First-principles data

| Compound | Space group | System | Functional | Thermoelectric power for 10²¹ holes/cm³ at 600 K assuming a constant relaxation time [μV/K] | Hole conductivity effective mass at p = 10²¹ cm⁻³ and 600 K [m_e] | Fermi surface complexity factor at a hole concentration of 10²¹ cm⁻³ and 600 K | p-type PF_max (600 K, τ = 10 fs) [μW/(cm K²)] | Maximum p-type power factor along the best axis at 600 K (τ = 10 fs) [μW/(cm K²)] | Ratio of the maximum p-type power factor along the best axis to the worst-axis power factor at the same carrier concentration and 600 K |
|---|---|---|---|---|---|---|---|---|---|
| tetragonal LiCuSc2O2Se2 | P-4m2 | temperature: 600, bands: hse06, doping: 21 | Boltzmann transport at a constant relaxation time (r2SCAN's bands fitted to HSE06's, with spin-orbit coupling) | 145 | 0.82 | 6.7 | 73.3 | 110.3 | 52.7 |
| tetragonal Zn2TiGeN4 | I-4 | temperature: 600, bands: hse06, doping: 21 | Boltzmann transport at a constant relaxation time (r2SCAN's bands fitted to HSE06's, with spin-orbit coupling) | 222 | 3.17 | 2.5 | 43.8 | 45.9 | 1.1 |
| MgO2 | Pa-3 | temperature: 600, bands: hse06, doping: 21 | Boltzmann transport at a constant relaxation time (r2SCAN's bands fitted to HSE06's, with spin-orbit coupling) | 247 | 3.82 | 2.6 | 45.0 | 45.0 | 1.0 |
| marcasite iron disulfide | - | temperature: 600, bands: hse06, doping: 21 | Boltzmann transport at a constant relaxation time (r2SCAN's bands fitted to HSE06's, with spin-orbit coupling) | 81 | 1.10 | 1.4 | 17.5 | 22.0 | 1.5 |